Relaxed structures from a DFT study of the As vacancy at the As core of the Lomer edge dislocation in GaAs (F-43m)

They can include metastable forms and reference structures, such as a clean host or a free molecule. Learned potentials proposed many of the starting structures, and made any amorphous part.

The defect in the dipole's cell (As279Ga280, net moment 1 μB), relaxed in r2SCAN:
559
Lattice="19.9079 -20.1493 -2.0116 19.9108 20.1493 1.9971 0 0 16.0337" pbc="T T T"
Ga 19.879 -17.997 -0.005
As 22 -16.569 -0.007
As 17.974 -16.514 -0.003
Ga 20.434 -12.252 -0.007
Ga 24.428 -12.283 -0.009
Ga 16.542 -12.141 -0.003
Ga 12.605 -12.031 -0.015
As 26.509 -10.882 -0.01
As 18.528 -10.753 -0.006
As 22.449 -10.812 -0.009
As 10.614 -10.688 -0.006
As 14.608 -10.715 -0.01
Ga 8.633 -6.677 -0.004
Ga 12.597 -6.676 -0.007
Ga 16.49 -6.576 -0.006
Ga 20.369 -6.474 -0.008
Ga 24.383 -6.459 -0.01
Ga 28.472 -6.368 -0.01
Ga 32.577 -6.368 -0.009
As 10.615 -5.364 -0.005
As 6.728 -5.226 -0.004
As 14.502 -5.226 -0.006
As 18.349 -5.046 -0.008
As 22.319 -5.024 -0.009
As 26.363 -4.961 -0.008
As 34.687 -4.963 -0.005
As 30.525 -4.838 -0.008
Ga 9.398 -1.237 -0.005
Ga 11.834 -1.237 -0.004
Ga 5.549 -0.822 -0.001
Ga 15.683 -0.822 -0.006
Ga 1.533 -0.74 0.003
Ga 19.701 -0.74 -0.006
Ga 23.743 -0.687 -0.007
Ga 37.312 -0.687 -0.004
Ga 27.85 -0.55 0.014
Ga 33.198 -0.525 0.023
Ga 29.225 3.19 1.848
As 19.543 -19.406 2.001
Ga 18.284 -15.103 1.997
Ga 22.251 -15.144 1.994
As 20.322 -13.678 1.996
As 24.341 -13.739 1.994
As 16.492 -13.506 2.009
Ga 14.61 -9.358 1.99
Ga 18.528 -9.361 1.999
Ga 22.454 -9.364 1.994
Ga 26.501 -9.389 1.993
Ga 30.525 -9.398 1.993
Ga 10.616 -9.337 1.988
As 8.608 -8.022 1.997
As 12.622 -8.021 1.996
As 16.563 -7.952 1.996
As 20.469 -7.899 1.996
As 24.465 -7.923 1.993
As 28.512 -7.869 1.993
Ga 10.616 -4.03 1.999
Ga 6.846 -3.864 2
Ga 14.387 -3.865 1.999
Ga 18.16 -3.63 1.996
Ga 22.137 -3.591 1.994
Ga 26.237 -3.495 1.992
Ga 34.817 -3.499 1.994
Ga 30.523 -3.337 1.994
As 8.792 -2.512 1.999
As 12.44 -2.514 2
As 5.119 -2.216 2.002
As 16.112 -2.216 1.997
As 20.05 -2.152 1.995
As 24.066 -2.111 1.992
As 36.986 -2.112 1.994
As 28.236 -1.987 1.997
As 32.817 -1.992 1.991
Ga 8.171 1.91 2.002
Ga 13.063 1.909 1.999
Ga 4.023 2.099 2.004
Ga 17.214 2.099 1.996
Ga 21.271 2.152 1.995
Ga 25.299 2.222 1.987
Ga 35.775 2.217 2.001
As 10.616 3.106 2
As 6.222 3.466 2.002
As 15.012 3.465 1.998
As 19.145 3.58 1.996
As 23.18 3.634 1.992
As 26.936 3.996 1.979
As 34.141 3.992 2.008
Ga 8.598 7.72 2.001
Ga 12.634 7.72 2
Ga 16.712 7.865 1.998
Ga 20.706 7.897 1.996
Ga 24.595 8.01 1.99
Ga 28.531 8.126 1.993
As 10.616 9.245 2.001
As 14.632 9.267 2
As 18.691 9.336 1.998
As 22.611 9.398 1.994
As 26.526 9.439 1.996
Ga 24.651 13.575 1.993
Ga 16.76 13.689 2.002
Ga 20.773 13.675 1.997
As 18.822 15.125 2
As 22.791 15.104 1.996
Ga 31.923 3.049 2.142
Ga 30.601 5.246 3.829
As 29.293 1.502 3.853
As 28.647 6.696 3.926
Ga 19.947 -18.005 4.005
As 22.041 -16.566 4.001
As 18.071 -16.513 4.006
Ga 20.436 -12.252 4
Ga 24.43 -12.283 3.998
Ga 16.547 -12.14 4.013
Ga 12.588 -12.039 3.978
As 26.51 -10.882 3.997
As 18.531 -10.752 4.006
As 22.45 -10.812 3.998
As 10.618 -10.684 3.991
As 14.605 -10.725 3.981
Ga 8.635 -6.679 4
Ga 12.597 -6.679 3.999
Ga 16.491 -6.577 3.999
Ga 20.369 -6.475 4
Ga 24.384 -6.459 3.996
Ga 28.473 -6.368 3.996
Ga 32.579 -6.369 3.997
As 10.616 -5.365 4.002
As 6.73 -5.228 4.003
As 14.502 -5.229 4.002
As 18.35 -5.047 3.999
As 22.32 -5.024 3.997
As 26.364 -4.961 3.992
As 34.688 -4.963 3.996
As 30.526 -4.839 3.996
Ga 9.399 -1.239 4.004
Ga 11.834 -1.239 4.005
Ga 5.549 -0.823 4.006
Ga 15.683 -0.823 4.001
Ga 1.534 -0.742 4.007
Ga 19.699 -0.743 3.998
Ga 23.742 -0.685 3.99
Ga 37.312 -0.689 3.995
Ga 33.214 -0.572 3.982
Ga 27.864 -0.517 3.966
As 7.747 0.527 4.007
As 13.485 0.527 4.003
As 3.67 0.693 4.009
As 17.562 0.693 4.002
As 21.598 0.743 4
As 25.642 0.827 3.999
As 35.411 0.821 4.009
As 31.751 1.411 4.003
Ga 10.618 4.633 4.003
Ga 6.399 4.91 4.005
Ga 14.839 4.909 4.001
Ga 18.9 5.005 3.997
Ga 22.878 5.045 3.992
Ga 26.693 5.325 3.989
Ga 34.397 5.331 4.01
As 8.58 6.213 4.004
As 12.656 6.213 4.003
As 16.805 6.409 4.001
As 20.833 6.469 3.996
As 24.677 6.637 3.994
As 32.478 6.747 3.957
Ga 14.641 10.759 4.004
Ga 18.688 10.784 4.002
Ga 22.613 10.79 3.998
Ga 26.527 10.795 3.992
As 16.677 12.225 4.004
As 24.576 12.201 3.996
As 12.63 12.28 4.005
As 20.672 12.251 4.001
Ga 22.982 16.52 4
Ga 19.007 16.558 4.004
As 21.093 17.998 4.002
Ga 28.576 8.083 5.942
As 19.556 -19.407 6.009
Ga 18.294 -15.096 6.009
Ga 22.258 -15.141 6.005
As 20.33 -13.672 6.007
As 24.347 -13.736 6.004
As 16.478 -13.521 6.014
Ga 14.608 -9.364 5.99
Ga 18.53 -9.361 6.009
Ga 22.455 -9.364 6.002
Ga 26.502 -9.389 6.001
Ga 30.526 -9.398 6
Ga 10.615 -9.344 6.003
As 8.61 -8.027 6.002
As 12.621 -8.027 6.001
As 16.561 -7.956 5.998
As 20.47 -7.898 6.005
As 24.465 -7.923 5.999
As 28.513 -7.869 6
Ga 10.616 -4.035 6.008
Ga 6.846 -3.867 6.007
Ga 14.387 -3.868 6.007
Ga 18.157 -3.636 6.006
Ga 22.137 -3.59 5.999
Ga 26.241 -3.487 5.983
Ga 34.82 -3.502 5.996
Ga 30.524 -3.337 5.996
As 8.793 -2.516 6.008
As 12.44 -2.518 6.008
As 5.121 -2.218 6.01
As 16.111 -2.218 6.006
As 20.047 -2.154 6.003
As 24.066 -2.106 5.995
As 36.987 -2.11 5.999
As 28.245 -1.97 5.969
As 32.817 -1.995 5.989
Ga 8.182 1.91 6.01
Ga 13.052 1.91 6.007
Ga 4.052 2.097 6.013
Ga 17.183 2.098 6.005
Ga 21.197 2.145 6.004
Ga 25.141 2.215 6.002
Ga 35.916 2.212 6.011
Ga 28.802 2.674 5.959
Ga 32.258 2.668 6.048
As 10.617 3.107 6.008
As 6.239 3.467 6.01
As 14.995 3.467 6.006
As 19.102 3.583 6.004
As 23.074 3.636 6.003
As 26.781 3.938 5.989
As 34.277 3.935 6.005
As 30.534 4.27 6.018
Ga 8.6 7.72 6.008
Ga 12.636 7.72 6.007
Ga 16.716 7.865 6.004
Ga 20.713 7.895 6
Ga 24.605 8.005 5.999
As 10.618 9.245 6.008
As 14.634 9.267 6.007
As 18.696 9.335 6.004
As 22.619 9.394 6
As 26.557 9.407 5.966
Ga 24.65 13.576 5.998
Ga 16.761 13.689 6.007
Ga 20.773 13.675 6.005
As 18.823 15.125 6.007
As 22.791 15.104 6.003
Ga 19.951 -18.005 8.012
As 22.044 -16.566 8.009
As 18.074 -16.514 8.013
Ga 24.432 -12.281 8.008
Ga 20.442 -12.247 8.011
Ga 16.546 -12.145 8.017
Ga 12.631 -11.981 8.018
As 26.511 -10.879 8.007
As 18.531 -10.754 8.013
As 22.455 -10.808 8.009
As 10.615 -10.681 8.011
As 14.636 -10.685 8.015
Ga 8.634 -6.688 8.011
Ga 12.598 -6.688 8.01
Ga 16.48 -6.595 8.015
Ga 20.368 -6.474 8.008
Ga 24.384 -6.456 7.999
Ga 28.47 -6.369 8.003
Ga 32.58 -6.37 8.004
As 10.615 -5.373 8.011
As 6.731 -5.233 8.011
As 14.5 -5.233 8.011
As 18.34 -5.058 8.01
As 22.318 -5.022 8.005
As 26.364 -4.956 7.991
As 34.69 -4.964 8.002
As 30.525 -4.843 7.999
Ga 9.399 -1.24 8.012
Ga 11.834 -1.241 8.012
Ga 5.554 -0.825 8.015
Ga 15.678 -0.825 8.009
Ga 1.542 -0.746 8.017
Ga 19.691 -0.746 8.007
Ga 23.731 -0.694 8.003
Ga 37.322 -0.697 8.007
Ga 27.826 -0.621 8.004
Ga 33.231 -0.626 8.012
As 7.75 0.527 8.014
As 13.481 0.527 8.011
As 3.678 0.692 8.017
As 17.554 0.693 8.008
As 21.585 0.742 8.007
As 25.627 0.819 8.002
As 35.427 0.817 8.011
As 29.28 1.342 7.978
As 31.77 1.332 8.039
Ga 10.617 4.635 8.012
Ga 6.403 4.911 8.014
Ga 14.832 4.911 8.01
Ga 18.885 5.008 8.008
Ga 22.851 5.052 8.006
Ga 26.679 5.298 7.996
Ga 34.378 5.298 8.009
Ga 30.53 5.579 8.018
As 8.582 6.216 8.014
As 12.652 6.215 8.012
As 16.796 6.413 8.01
As 20.814 6.477 8.008
As 24.667 6.627 8.002
As 28.519 6.827 7.995
As 32.538 6.828 8.011
Ga 14.642 10.759 8.011
Ga 18.69 10.783 8.008
Ga 22.615 10.787 8.004
Ga 26.541 10.775 7.974
As 16.679 12.224 8.01
As 20.675 12.249 8.008
As 24.587 12.188 7.99
As 12.631 12.28 8.011
Ga 22.984 16.517 8.008
Ga 19.008 16.559 8.01
As 21.095 17.998 8.009
As 19.555 -19.408 10.015
Ga 18.29 -15.096 10.016
Ga 22.256 -15.141 10.014
As 20.327 -13.672 10.014
As 24.345 -13.736 10.012
As 16.473 -13.521 10.02
Ga 14.599 -9.375 10.046
Ga 18.527 -9.362 10.018
Ga 22.455 -9.36 10.013
Ga 26.5 -9.387 10.012
Ga 30.524 -9.395 10.011
Ga 10.616 -9.342 10.018
As 8.608 -8.027 10.02
As 12.621 -8.025 10.02
As 16.554 -7.963 10.03
As 20.467 -7.898 10.014
As 24.466 -7.916 10.01
As 28.511 -7.866 10.011
Ga 10.615 -4.036 10.014
Ga 6.846 -3.87 10.015
Ga 14.386 -3.87 10.015
Ga 18.155 -3.636 10.011
Ga 22.131 -3.593 10.01
Ga 26.222 -3.518 10.006
Ga 34.829 -3.518 10.015
Ga 30.525 -3.362 10.011
As 8.792 -2.517 10.014
As 12.439 -2.519 10.015
As 5.122 -2.219 10.018
As 16.109 -2.219 10.013
As 20.043 -2.156 10.01
As 24.06 -2.115 10.008
As 36.991 -2.116 10.012
As 28.224 -2.026 10.007
As 32.827 -2.026 10.016
Ga 8.183 1.91 10.018
Ga 13.049 1.909 10.015
Ga 4.054 2.097 10.021
Ga 17.179 2.097 10.012
Ga 21.19 2.144 10.01
Ga 25.129 2.204 10.006
Ga 35.923 2.204 10.014
Ga 28.786 2.674 9.985
Ga 32.263 2.674 10.039
As 10.616 3.108 10.017
As 6.24 3.468 10.019
As 14.992 3.467 10.015
As 19.096 3.583 10.013
As 23.067 3.635 10.01
As 26.768 3.932 10.004
As 34.282 3.93 10.017
As 30.525 4.261 10.005
Ga 8.6 7.722 10.018
Ga 12.633 7.722 10.017
Ga 16.709 7.868 10.015
Ga 20.7 7.902 10.012
Ga 24.594 8.004 10.005
Ga 28.509 8.169 9.999
As 10.617 9.248 10.018
As 14.63 9.27 10.017
As 18.686 9.341 10.016
As 22.609 9.395 10.009
As 26.503 9.465 10.004
Ga 24.661 13.558 10.003
Ga 16.762 13.688 10.014
Ga 20.774 13.675 10.011
As 18.824 15.126 10.014
As 22.8 15.093 10.008
Ga 19.944 -18.004 12.018
As 22.038 -16.566 12.018
As 18.067 -16.513 12.019
Ga 20.429 -12.252 12.021
Ga 24.426 -12.282 12.018
Ga 16.533 -12.145 12.024
As 26.507 -10.88 12.016
As 18.521 -10.756 12.022
As 22.446 -10.811 12.017
As 10.612 -10.682 12.029
Ga 8.633 -6.68 12.023
Ga 12.596 -6.679 12.023
Ga 16.491 -6.575 12.023
Ga 20.369 -6.473 12.018
Ga 24.383 -6.457 12.019
Ga 28.471 -6.368 12.018
Ga 32.579 -6.368 12.019
As 10.614 -5.365 12.021
As 6.728 -5.228 12.022
As 14.501 -5.228 12.021
As 18.349 -5.045 12.019
As 22.319 -5.022 12.017
As 26.363 -4.959 12.022
As 34.685 -4.956 12.031
As 30.525 -4.841 12.024
Ga 9.398 -1.241 12.019
Ga 11.833 -1.241 12.019
Ga 5.553 -0.825 12.023
Ga 15.677 -0.825 12.017
Ga 1.542 -0.747 12.024
Ga 19.69 -0.747 12.015
Ga 23.73 -0.695 12.013
Ga 37.321 -0.695 12.016
Ga 27.822 -0.625 12.011
Ga 33.225 -0.618 12.018
As 7.75 0.527 12.022
As 13.48 0.527 12.018
As 3.677 0.692 12.024
As 17.554 0.693 12.016
As 21.584 0.741 12.013
As 25.626 0.818 12.01
As 35.426 0.819 12.018
As 29.279 1.335 11.988
As 31.768 1.344 12.047
Ga 10.616 4.635 12.022
Ga 6.401 4.911 12.023
Ga 14.83 4.91 12.019
Ga 18.883 5.008 12.017
Ga 22.847 5.052 12.013
Ga 26.673 5.299 12.012
Ga 34.371 5.3 12.021
Ga 30.521 5.581 11.991
As 8.58 6.216 12.022
As 12.651 6.215 12.021
As 16.794 6.413 12.019
As 20.811 6.477 12.016
As 24.662 6.629 12.008
As 28.511 6.83 12.002
As 32.531 6.827 12.019
Ga 14.64 10.762 12.022
Ga 18.684 10.788 12.021
Ga 22.609 10.791 12.012
Ga 26.529 10.791 12.025
As 16.674 12.232 12.024
As 24.576 12.199 12.019
As 12.629 12.284 12.023
As 20.67 12.254 12.017
Ga 22.988 16.512 12.014
Ga 19.012 16.555 12.02
As 21.1 17.993 12.017
Ga 12.561 -12.073 12.082
As 14.58 -10.746 12.054
As 19.542 -19.404 14.023
Ga 18.262 -15.103 14.029
Ga 22.241 -15.144 14.025
As 20.307 -13.679 14.025
As 24.335 -13.739 14.021
As 16.457 -13.515 14.028
Ga 14.611 -9.356 14.028
Ga 18.527 -9.36 14.024
Ga 22.454 -9.364 14.021
Ga 26.5 -9.389 14.02
Ga 30.524 -9.397 14.02
Ga 10.613 -9.338 14.032
As 8.607 -8.021 14.027
As 12.621 -8.022 14.026
As 16.563 -7.951 14.025
As 20.468 -7.899 14.022
As 24.464 -7.923 14.021
As 28.511 -7.869 14.021
Ga 10.615 -4.03 14.025
Ga 6.845 -3.864 14.025
Ga 14.387 -3.864 14.024
Ga 18.16 -3.629 14.023
Ga 22.137 -3.589 14.022
Ga 26.236 -3.494 14.029
Ga 34.811 -3.488 14.038
Ga 30.525 -3.334 14.027
As 8.791 -2.512 14.025
As 12.439 -2.514 14.025
As 5.119 -2.216 14.028
As 16.112 -2.215 14.023
As 20.05 -2.149 14.023
As 24.065 -2.108 14.022
As 36.985 -2.107 14.025
As 28.239 -1.983 14.04
Ga 8.181 1.91 14.026
Ga 13.05 1.909 14.023
Ga 4.05 2.097 14.028
Ga 17.181 2.097 14.02
Ga 21.194 2.144 14.016
Ga 25.138 2.215 14.009
Ga 35.913 2.214 14.017
Ga 28.794 2.67 13.984
As 10.615 3.107 14.026
As 6.237 3.467 14.027
As 14.993 3.466 14.023
As 19.099 3.583 14.021
As 23.069 3.636 14.017
As 26.775 3.94 14.019
As 34.273 3.938 14.029
As 30.511 4.28 13.993
Ga 8.597 7.721 14.027
Ga 12.633 7.721 14.026
Ga 16.711 7.866 14.024
Ga 20.704 7.898 14.022
Ga 24.591 8.011 14.008
Ga 28.545 8.124 14.03
As 10.615 9.247 14.026
As 14.63 9.269 14.026
As 18.689 9.338 14.024
As 22.608 9.4 14.015
As 26.528 9.433 14.033
Ga 24.65 13.575 14.022
Ga 16.758 13.693 14.033
Ga 20.772 13.676 14.023
As 18.822 15.127 14.027
As 22.791 15.104 14.023
As 32.808 -1.97 14.052
Ga 32.246 2.69 14.056
As 7.746 0.528 16.03
As 13.485 0.528 16.027
As 3.67 0.693 16.033
As 17.562 0.694 16.024
As 21.6 0.745 16.021
As 25.644 0.824 16.012
As 35.414 0.828 16.022
Ga 10.615 4.634 16.031
Ga 6.394 4.91 16.033
Ga 14.834 4.909 16.029
Ga 18.89 5.004 16.028
Ga 22.856 5.045 16.026
Ga 26.651 5.337 16.015
Ga 34.347 5.326 16.027
As 8.576 6.214 16.031
As 12.652 6.213 16.03
As 16.798 6.41 16.028
As 20.818 6.471 16.026
As 24.643 6.646 16.013
As 28.557 6.77 16.044
Ga 14.641 10.76 16.031
Ga 18.687 10.784 16.029
Ga 22.612 10.79 16.023
Ga 26.528 10.794 16.028
As 16.677 12.225 16.032
As 24.576 12.2 16.025
As 12.629 12.28 16.033
As 20.671 12.251 16.026
Ga 22.981 16.521 16.027
Ga 19.005 16.56 16.032
As 21.092 18 16.029
As 29.29 1.455 16.058
As 31.753 1.488 16.148
As 32.383 6.682 16.089
Ga 30.412 5.245 16.188
